the Cr-doped (11-23)[1-100] symmetric tilt GB in hcp Ru (replacing Ru at the most open boundary site, coverage of one solute atom per 0.83 nm²) was studied in r2SCAN (remark: this method missed its lab check), where its segregation energy from a substitutional site in bulk Ru (negative if bound) equals -0.35 eV.